DFT results

According to r²SCAN, tetragonal Cd(BH4)2 (space group P42nm) has an electron eff. mass (ab plane) of 0.39 m₀ and an electron effective mass me* along the c direction of 0.55 m₀.
According to r²SCAN, monoclinic Ca3Ce2NpN6 (space group C2/m) has an effective electron mass at 2° to the ab-plane normal of 4.6 m₀, an electron effective mass along a direction 2° from [100] of 19 m₀ and a me* along b of 32 m₀.
According to r²SCAN, monoclinic CsYMo2O8 (space group P2/c) has an electron effective mass perpendicular to the ab plane of 2.3 m₀, a me* along b of 2.4 m₀ and an electron effective mass along a of 23 m₀.
According to r2SCAN+rVV10, orthorhombic BaAu2As4 (space group Fddd) has an electron effective mass me* along the c direction of 0.12 m₀, an electron effective mass along a of 0.18 m₀ and a me* along b of 1.6 m₀.
According to r2SCAN+rVV10, orthorhombic KPdUSe3 (space group Cmcm) has an electron effective mass along a of 1.3 m₀, an electron effective mass me* along the c direction of 6.3 m₀ and a me* along b of 17 m₀.
At the r2SCAN+rVV10 level, rhombohedral Na2PtBr6 (space group R-3) shows an electron eff. mass (ab plane) of 2.4 m₀ and an electron effective mass me* along the c direction of 1.2 m₀.
At the r2SCAN+rVV10 level, monoclinic Au3(AsF6)2F6 (space group P21/c) shows an electron effective mass me* along the c direction of 11 m₀ and a me* along b of 17 m₀.
According to r²SCAN, CdP2O6 (space group C2/c) has an electron effective mass along a direction 9° from [100] of 0.51 m₀ and an effective mass of electrons in the plane perpendicular to that direction of 0.52 m₀.
At the r2SCAN+U level, monoclinic CsBaCrO4 (space group P21/m) shows a me* along b of 3.5 m₀, an electron effective mass me* at 5° to [10−1] of 5.9 m₀ and an electron effective mass me* at 9° to [101] of 8.4 m₀.
At the r2SCAN+U level, SrMn2O4 (space group Pmmn) shows an electron effective mass along a of 1.0 m₀ and a me* along b of 40 m₀.
According to r2SCAN+U, orthorhombic Y3CoO6 (space group Cmc21) has an electron effective mass me* along the c direction of 28 m₀.
At the r²SCAN level, monoclinic Ac2HgPuO8 (space group P2/m) shows an electron effective mass along a direction 6° from [100] of 10 m₀.
At the r2SCAN+U level, tetragonal LiAc2CoO6 (space group I4/mmm) shows an electron eff. mass (ab plane) of 3.0 m₀ and an electron effective mass me* along the c direction of 5.4 m₀.
According to r2SCAN+rVV10, Tl5Hg2I4Br5 (space group I4/mcm) has an electron eff. mass (ab plane) of 1.1 m₀ and an electron effective mass me* along the c direction of 1.7 m₀.
According to r²SCAN, orthorhombic SrBiO2Br (space group Cmcm) has an electron effective mass me* along the c direction of 0.41 m₀, an electron effective mass along a of 0.50 m₀ and a me* along b of 3.3 m₀.
According to r2SCAN+rVV10, monoclinic DyBr3 (space group C2/m) has a me* along b of 0.75 m₀, an electron effective mass me* at 8° to [101] of 0.93 m₀ and an electron effective mass me* at 11° to [10−1] of 1.8 m₀.
At the r²SCAN level, monoclinic ScWN3 (space group P21/m) shows a me* along b of 0.56 m₀, an effective electron mass at 16° to the ab-plane normal of 0.82 m₀ and an electron effective mass along a direction 16° from [100] of 1.3 m₀.
At the r²SCAN level, Sr2GeF8 (space group C2/m) shows a me* along b of 0.55 m₀, an electron effective mass me* at 27° to [101] of 0.67 m₀ and an electron effective mass me* at 14° to [10−1] of 0.93 m₀.
At the r²SCAN level, rhombohedral LaScO3 (space group R-3c) shows an electron eff. mass (ab plane) of 2.4 m₀ and an electron effective mass me* along the c direction of 2.1 m₀.
At the r2SCAN+rVV10 level, monoclinic C2H10N2O12S4Zn3 (space group C2/c) shows an electron effective mass me* at 12° to [101] of 1.8 m₀, an electron effective mass me* at 15° to [10−1] of 3.7 m₀ and a me* along b of 22 m₀.
According to r2SCAN+rVV10, monoclinic CsBiCuCl6 (space group C2) has an electron effective mass me* at 10° to [101] of 4.6 m₀, a me* along b of 9.9 m₀ and an electron effective mass me* at 6° to [10−1] of 16 m₀.
According to r2SCAN+rVV10, RbTlSe (space group P3m1) has an electron eff. mass (ab plane) of 0.35 m₀ and an electron effective mass me* along the c direction of 0.45 m₀.
At the r2SCAN+U level, orthorhombic Mg3FeO4 (space group Fmmm) shows an electron effective mass me* along the c direction of 1.5 m₀, a me* along b of 1.6 m₀ and an electron effective mass along a of 1.7 m₀.
According to r²SCAN, monoclinic PtAuTeO6 (space group C2/c) has an electron effective mass me* at 12° to [101] of 1.0 m₀, an electron effective mass me* at 22° to [10−1] of 2.0 m₀ and a me* along b of 4.0 m₀.
According to r2SCAN+rVV10, monoclinic Rb3Pb2PuS6 (space group C2/m) has a me* along b of 48 m₀.
At the r²SCAN level, monoclinic TiSnF6 (space group C2/m) shows an electron effective mass me* at 19° to [101] of 4.3 m₀, a me* along b of 9.5 m₀ and an electron effective mass me* at 15° to [10−1] of 10 m₀.
According to r2SCAN+rVV10, tetragonal Rb2MgI2Cl2 (space group I4/mmm) has an electron eff. mass (ab plane) of 0.42 m₀ and an electron effective mass me* along the c direction of 0.52 m₀.
At the r2SCAN+U+rVV10 level, triclinic RbCaFe2Br8 (space group P-1) shows an effective electron mass at 16° to the ab-plane normal of 26 m₀.
At the r2SCAN+rVV10 level, monoclinic Rb2SmErS4 (space group P2/m) shows a me* along b of 0.48 m₀, an electron effective mass along a direction 5° from [100] of 0.54 m₀ and an effective electron mass at 5° to the ab-plane normal of 0.71 m₀.
At the r2SCAN+rVV10 level, orthorhombic Rb2PdBr2Cl2 (space group Cmmm) shows an electron effective mass along a of 0.56 m₀, a me* along b of 0.80 m₀ and an electron effective mass me* along the c direction of 10 m₀.
At the r2SCAN+rVV10 level, monoclinic CuMgCl3 (space group P21/m) shows a me* (⊥ bc) of 0.33 m₀, a me* along b of 0.34 m₀ and an electron effective mass me* along the c direction of 0.49 m₀.
According to r2SCAN+U, orthorhombic BaLa2VO5 (space group Immm) has an electron effective mass me* along the c direction of 0.78 m₀, a me* along b of 1.1 m₀ and an electron effective mass along a of 2.5 m₀.